compound  system  functional  remark  E_B(Hf 4f7/2) − E_B(substrate Hf 4f7/2) [eV]
surface-hydroxylated m-HfO₂(-111) (2.3 OH_t and 2.3 OH_br per nm²)  Hf atom (in C9H17HfN2O3; bonded to 2 N and 5 C, and to 2 O of the surface) of the adsorbed product of the step O-Hf(C5H5)(NMe2)2* + O3 → O-Hf(C5H5)(NMe2)(NMeCH2-OOOH)* (earlier: HfCp(NMe2)3 binds at O-H and loses NMe2 as HNMe2), surface concentration Γ = 0.76 nm⁻²  HSE06 ΔSCF on r2SCAN+rVV10 geometries  its lab check passed, but had no case like this; the product may have lower forms; less sure for a transition metal in a compound  -0.14